With transition-state theory on HSE06-D3(BJ)//r2SCAN+rVV10, we obtain for tetrakis(dimethylamido)hafnium adsorbed on a full inhibitor layer of ethanol (bound by EtOH + OH* → C2H5O* + H2O; 4.1 per nm²) on amorphous TiO₂ surface with an OH density of 4.1 nm⁻² (10 Pa gas pressure, 1.46 nm² cell) (remark: not checked against measurements; one patch of a glass that a learned potential made; with estimated vibrations) a log10 of the equilibrium fractional coverage by the intact molecule, ignoring reactions (250 °C) of -3.5. Calculations on MoOF4 adsorbed on methylated amorphous SiO2 (a model of SiOCH), with 2.8 Si-CH3 and 1.4 OH per nm² (1.45 nm² cell, gas at 10 Pa) with transition-state theory on r2SCAN+rVV10 (remark: not checked against measurements; one patch of a glass that a learned potential made; the slab may have a lower form) yield a log10 of the equilibrium fractional coverage by the intact molecule, ignoring reactions (250 °C) of -5.1. Calculations on MoOCl4 adsorbed on a full inhibitor layer of pyridine (bound by pyridine → C5H4N* + ½ H2; 4.6 per nm²) on Mo(110) (clean surface) (10 Pa gas pressure, 1.54 nm² cell) with transition-state theory on rev-vdW-DF2//r2SCAN+rVV10 (remark: not checked against measurements; each molecule is taken to wait as the bound ion; the adsorbed precursor is ionized, so this holds only at about one per cell; with estimated vibrations) yield a log10 of the equilibrium fractional coverage by the intact molecule, ignoring reactions (400 °C) of 0.0. Calculations on bis(ethylcyclopentadienyl)ruthenium adsorbed on a full inhibitor layer of chlorotrimethylsilane (bound by SiMe3Cl → SiC3H9* + Cl*; 2.2 per nm²), less one molecule per cell, on bare TiN(100) (1.78 nm² cell, gas at 10 Pa) with transition-state theory on optB88-vdW//r2SCAN+rVV10 (remark: not checked against measurements; with estimated vibrations) yield a log10 of the equilibrium fractional coverage by the intact molecule, ignoring reactions (250 °C) of 0.0.